First-principles data

Calculations on an O atom (bonded to 4 In; to 3 In without the defect; 3.67 Å from the defect) at an O vacancy holding one H (charge -1; as H on metal; the missing O was bonded to 1 In and 2 Ga; nearest metals Ga at 1.8 Å, In at 2.0 Å, Ga at 2.7 Å, Ga at 3.0 Å and Ga at 3.5 Å) in amorphous In-Ga-O with In:Ga = 3:1 with HSE06 on r²SCAN geometries (remark: such values missed their lab check; a learned potential made the glass; it may ionize in a larger cell; metals trap two of the electrons, and in HSE06 such forms are almost never as stable as charge +1) yield a C_Q (e²qQ/h) of ¹⁷O of -2.51 MHz.
With LAK on r²SCAN geometries, we obtain for an O atom (bonded to 3 In; 3.47 Å from the defect) at interstitial H (charge +1; as a hydroxyl; nearest metals In at 2.6 Å, In at 2.7 Å, In at 2.8 Å, In at 2.9 Å and In at 3.1 Å) in amorphous In2O3 (remark: such values missed their lab check; a learned potential made the glass) a C_Q (e²qQ/h) of ¹⁷O of 2.55 MHz.
With r²SCAN, we obtain for an O atom (bonded to 1 In and 3 Zn; 3.17 Å from the defect) at interstitial H (charge -1; as H on metal; nearest metals Zn at 1.7 Å, Zn at 1.7 Å, In at 2.7 Å, In at 3.0 Å and Zn at 3.0 Å) in amorphous In-Zn-O with In:Zn = 1:5 (remark: such values missed their lab check; a learned potential made the glass; usually not the lowest form at this charge) a C_Q (e²qQ/h) of ¹⁷O of -0.50 MHz and an asymmetry parameter η of the electric field gradient tensor of 0.68.
Calculations on an O atom (bonded to 1 Ga and 2 Zn; to 1 In, 1 Ga and 2 Zn without the defect; 3.01 Å from the defect) at an O vacancy (charge +2; the missing O was bonded to 1 In, 2 Ga and 1 Zn; nearest metals In at 2.2 Å, Ga at 2.2 Å, Ga at 2.4 Å, Zn at 3.1 Å and Ga at 3.2 Å) in amorphous In-Ga-Zn oxide (In:Ga:Zn = 4:2:3) with HSE06 on r²SCAN geometries (remark: such values missed their lab check; a learned potential made the glass; the structure isn't a minimum in HSE06) yield a C_Q (e²qQ/h) of ¹⁷O of 3.80 MHz.
Calculations on an O atom (bonded to 2 In and 1 Zn; to 2 In and 2 Zn without the defect; 3.67 Å from the defect) at an O vacancy (charge 0; the missing O was bonded to 2 In and 1 Zn; nearest metals In at 1.8 Å, Zn at 2.1 Å, In at 2.5 Å, Ga at 3.1 Å and Ga at 3.6 Å) in a-InGaZnO4 at a low density of 5.24 g/cm³ with HSE06 on r²SCAN geometries (remark: such values missed their lab check; a learned potential made the glass) yield a C_Q (e²qQ/h) of ¹⁷O of 4.29 MHz.
Calculations on an O atom (bonded to 1 In and 3 Zn; 2.69 Å from the defect) at interstitial H (charge -1; as H on metal; nearest metals Zn at 1.7 Å, In at 1.9 Å, Zn at 2.5 Å, In at 2.9 Å and Zn at 3.2 Å) in non-crystalline In–Ga–Zn oxide with [In]:[Ga]:[Zn] = 1:1:4 with HSE06 on r²SCAN geometries (remark: such values missed their lab check; a learned potential made the glass; usually not the lowest form at this charge) yield a C_Q (e²qQ/h) of ¹⁷O of 3.32 MHz.
With LAK on r²SCAN geometries, we obtain for an O atom (bonded to 2 In and 1 Ga at 1.83 to 2.12 Å) in amorphous In-Ga-Zn oxide (In:Ga:Zn = 3:2:1) (defect-free, quenched sample 2) (remark: such values missed their lab check; a learned potential made the glass) a C_Q (e²qQ/h) of ¹⁷O of 5.27 MHz.
Calculations on an O atom (bonded to 1 In, 1 Ga and 1 Zn; 2.94 Å from the defect) at interstitial H (charge -1; as H on metal; nearest metals Zn at 1.7 Å, In at 1.9 Å, Zn at 2.7 Å, Ga at 2.9 Å and Zn at 3.4 Å) in amorphous In-Ga-Zn oxide (In:Ga:Zn = 1:1:2) with HSE06 on r²SCAN geometries (remark: such values missed their lab check; a learned potential made the glass; usually not the lowest form at this charge; includes a lasting rearrangement of the glass; the sign means little, as η is near 1) yield a C_Q (e²qQ/h) of ¹⁷O of -3.52 MHz.
Calculations on an O atom (bonded to 3 In and 1 Zn; to 3 In without the defect; 2.42 Å from the defect) at an O vacancy (charge +2; the missing O was bonded to 2 In and 1 Zn; nearest metals In at 1.9 Å, Zn at 2.0 Å, In at 2.2 Å, In at 3.0 Å and In at 3.2 Å) in amorphous In-Zn-O with In:Zn = 5:1 with HSE06 on r²SCAN geometries (remark: such values missed their lab check; a learned potential made the glass; the structure isn't a minimum in HSE06) yield a C_Q (e²qQ/h) of ¹⁷O of -2.78 MHz.
Calculations on an O atom (bonded to 3 In and 1 Zn; 2.40 Å from the defect) at interstitial H (charge -1; as H on metal; nearest metals Zn at 1.6 Å, Zn at 1.7 Å, In at 2.7 Å, In at 3.4 Å and Ga at 3.6 Å) in non-crystalline In–Ga–Zn oxide with [In]:[Ga]:[Zn] = 5:1:6 with r²SCAN (remark: such values missed their lab check; a learned potential made the glass; usually not the lowest form at this charge; includes a lasting rearrangement of the glass) yield a C_Q (e²qQ/h) of ¹⁷O of 2.68 MHz and an asymmetry parameter η of the electric field gradient tensor of 0.53.
With LAK on r²SCAN geometries, we obtain for an O atom (bonded to 3 In and 1 Zn at 2.01 to 2.23 Å) in non-crystalline In–Ga–Zn oxide with [In]:[Ga]:[Zn] = 3:1:2 (pristine structure from quench run 4) (remark: such values missed their lab check; a learned potential made the glass) a C_Q (e²qQ/h) of ¹⁷O of -1.69 MHz.
With LAK on r²SCAN geometries, we obtain for an O atom (bonded to 3 Ga at 1.87 to 1.95 Å) (the 2nd highest in coupling of 3 such) in a-Ga2O3 (pristine structure from quench run 1) (remark: such values missed their lab check; a learned potential made the glass) a C_Q (e²qQ/h) of ¹⁷O of 5.90 MHz.
Calculations on an O atom (bonded to 3 Ga; 2.53 Å from the defect) at interstitial H (charge +1; as a hydroxyl; nearest metals Ga at 2.5 Å, Ga at 2.5 Å, Ga at 2.7 Å, Ga at 3.3 Å and Ga at 3.5 Å) in amorphous In-Ga-O with In:Ga = 1:2 with LAK on r²SCAN geometries (remark: such values missed their lab check; a learned potential made the glass) yield a C_Q (e²qQ/h) of ¹⁷O of 5.59 MHz.
With LAK on r²SCAN geometries, we obtain for an O atom (bonded to 2 In and 1 Ga; 3.90 Å from the defect) at interstitial H (charge -1; as H on metal; nearest metals Ga at 1.6 Å, In at 1.9 Å, Ga at 2.7 Å, Zn at 3.1 Å and Ga at 3.2 Å) in non-crystalline In–Ga–Zn oxide with [In]:[Ga]:[Zn] = 2:2:1 (remark: such values missed their lab check; a learned potential made the glass; usually not the lowest form at this charge) a C_Q (e²qQ/h) of ¹⁷O of 3.43 MHz.
With LAK on r²SCAN geometries, we obtain for an O atom (bonded to 3 In and 1 Zn; 3.86 Å from the defect) at interstitial H (charge -1; as a hydroxyl; nearest metals Zn at 2.5 Å, Zn at 2.5 Å, Zn at 2.6 Å, In at 2.6 Å and In at 2.6 Å) in amorphous In-Zn-O with In:Zn = 1:1 (remark: such values missed their lab check; a learned potential made the glass; metals trap two of the electrons, and in HSE06 such forms are almost never as stable as charge +1) a C_Q (e²qQ/h) of ¹⁷O of 2.26 MHz.
Calculations on an O atom (bonded to 1 Ga and 2 Zn; 3.19 Å from the defect) at an O vacancy (charge +2; the missing O was bonded to 3 Ga; nearest metals Ga at 1.9 Å, Ga at 1.9 Å, Ga at 2.4 Å, Zn at 2.7 Å and Zn at 3.1 Å) in non-crystalline In–Ga–Zn oxide with [In]:[Ga]:[Zn] = 1:3:2 with r²SCAN (remark: such values missed their lab check; a learned potential made the glass) yield a C_Q (e²qQ/h) of ¹⁷O of 4.35 MHz and an asymmetry parameter η of the electric field gradient tensor of 0.75.